First-principles data

crystal	case	method	remark	¹¹⁵In NQCC (C_Q) [MHz]	quadrupolar asymmetry parameter η_Q
amorphous InGaZnO4 of low density (4.75 g/cm³)	In atom (bonded to 5 O at 2.10 to 2.15 Å), defect-free, quenched sample 2	DFT (r2SCAN)	such values missed their lab check, which had only other elements; a learned potential made the glass	160	0.62